DFT results

At the r²SCAN level, the (110) surface of CoPt2Pd intermetallic [P4/mmm, No. 123] (5.7-Å-thick slab) shows a net spin moment of 0.8 μ_B/atom.
According to HSE06, MnAu2Ag intermetallic [I-4m2, No. 119] has a net spin moment of 1.1 μ_B/atom.